Calculated properties

## Pb3Zn3S5Te [P3m1]
PBE results
calculated band gap: 0.00 eV

## SrGa2As2 [P21/c], -2% biaxial strain in the (001) plane
HSE06@PBE results
remark: doubtful: the k-points may have missed a band edge, or a crossing of bands
calculated band gap: 1.56 eV